{"compound": "GaAlNP", "space_group": "P3m1, No. 156", "system": "Sn_Ga, site fraction 1/9", "method": "PBE+D3", "remark": "doubtful: it includes the strain energy of another functional's geometry", "substitution energy [eV]": 2.3}
{"compound": "anti-ReO3 Cu3N", "system": "P_N, site fraction 1/8", "method": "GGA-PBEsol", "remark": "doubtful", "substitution energy [eV]": 0.5}
{"compound": "rock-salt SnP", "space_group": "Fm-3m", "system": "Al substituting for Sn, 1 in 16", "method": "PET-OMat-S (machine-learned potential)", "substitution energy [eV]": -0.4}
{"compound": "In2NAs", "space_group": "P3m1, No. 156", "system": "O_N, site fraction 1/9", "method": "GGA-PBEsol", "substitution energy [eV]": -2.4}
{"compound": "WMoS2Te2", "space_group": "P3m1, No. 156", "system": "Ta_W, site fraction 1/4", "method": "GGA-PBE", "remark": "doubtful: it includes the strain energy of another functional's geometry", "substitution energy [eV]": -0.9}
{"compound": "Nb2W2CN3", "space_group": "Pm, No. 6", "system": "Mn_W (next to 2 C and 4 N), site fraction 1/6", "method": "GGA-PBE", "remark": "doubtful: it includes the strain energy of another functional's geometry", "substitution energy [eV]": 0.3}
{"compound": "4H-SiC", "space_group": "P63mc, No. 186", "system": "P_C (site 1 of 2), site fraction 1/16", "method": "r²SCAN", "remark": "doubtful: it includes the strain energy of another functional's geometry", "substitution energy [eV]": 3.1}
{"compound": "ZrN", "space_group": "P-3m1, No. 164", "system": "C_N, site fraction 1/18", "method": "MACE-MPA-0 (machine-learned potential)", "substitution energy [eV]": 1.7}